First-principles data

According to DFT (LDA), a neutral Zn-on-Sn antisite in ZnSnN2 (space group R3m) (28-atom cell) (remark: doubtful) has a net μ<sub>spin</sub> per cell of 0.000 μ_B.
At the AM05 level, a neutral N vacancy (site 3 of 5) in YSc3AlN5 (space group R3m) (30-atom cell, from the pure elements) (remark: doubtful: it includes the strain energy of another functional's geometry) shows a formation enthalpy of 3.1 eV.
At the DFT-PBE level, the (0001) facet of trigonal Te (slab thickness = 15.9 Å) shows an average nearest-neighbor distance ⟨d<sub>NN</sub>⟩ of 2.858 Å, a vertical distance between the film's topmost and bottommost nuclei of 12.95 Å and a minimum atomic pair distance r<sub>min</sub> of 2.763 Å.
At the revPBE level, the (11-20) facet of WP (space group P-6m2) (slab thickness = 8.0 Å) shows a density of states within about 0.2 eV of the Fermi energy of 0.732 states/eV per atom.